formula	symmetry	case	method	remark	result
(11-20)-oriented hexagonal PW surface	P-6m2, hexagonal	6.4 Å thin film	PET-MAD-S 1.6 (machine-learned potential)	-	surface energy γ 2.39 J m⁻²
(010)-oriented orthorhombic PbS2Sn surface	Amm2, orthorhombic	10.3 Å thin film	r2SCAN meta-GGA	-	IP 4.98 eV
monoclinic S4Se2W3	Cm, monoclinic	Vac_S (q = 0) (site 3 of 4), 27-site supercell, all Δμ = 0 relative to the elemental phases	r2SCAN meta-GGA	doubtful: it includes the strain energy of another functional's geometry	formation energy 3.30 eV
orthorhombic MoSi4Ti2W	Pmm2, orthorhombic	Sb_Si (next to 2 Mo, 6 Si, 3 Ti and 1 W), doped with 25% antimony	DFT (PBE)	-	density of states within about 0.4 eV of the Fermi energy 0.604 states/eV per atom
(100)-oriented monoclinic Ge2Si2TiV surface	C2, monoclinic	4.2 Å thin film	PET-OMat-S (machine-learned potential)	-	surface energy γ 1.33 J m⁻²
Ta4WTiC6	C2/m	(010) surface, 14.1 Å film	SevenNet-0 (machine-learned potential)	-	surface energy γ 2.76 J m⁻²
ilmenite CdSnO3	R-3	(0001) surface, 9.9 Å film	MACE-MPA-0 (machine-learned potential)	-	surface energy γ 0.62 J m⁻²
Hf2Se7TeTiZr	-	isolated sheet	DFT (PBEsol)	-	average nearest-neighbour interatomic distance 2.624 Å; vertical distance between the top and bottom atoms 3.477 Å; cell length a 3.650 Å; lattice parameter b 12.77 Å; average bond length from Hf to its 6 closest atoms 2.666 Å; average bond length from Ti to its 6 closest atoms 2.570 Å
orthorhombic BiLiO2	Pmm2, orthorhombic	Vac_O (q = 0) (next to 2 Li), +4.5% biaxial epitaxial strain on (100) (ordered-phase indexing), 32-atom simulation cell	PBE+D3(BJ)	-	maximum host-atom displacement Δr_max 0.307 Å
(11-20)-oriented rhombohedral AgCrTe2 surface	R3m, rhombohedral	8.2 Å thin film	DFT (PBE)	-	average nearest-neighbour interatomic distance 2.682 Å; slab thickness between the outermost nuclei 6.717 Å; minimum nearest-neighbour distance 2.625 Å
rhombohedral Cd9Se8Te	R3m, rhombohedral	long dopant–dopant distance	r2SCAN meta-GGA	-	cell length a 13.12 Å; c-axis length 21.41 Å; shortest Te···Te pair distance d_min 7.130 Å
rhombohedral N2TiZr	R-3m, rhombohedral	H_i (q = 0), 32-site supercell, all Δμ = 0 relative to the elemental phases	PET-OMat-S (machine-learned potential)	-	formation energy 1.61 eV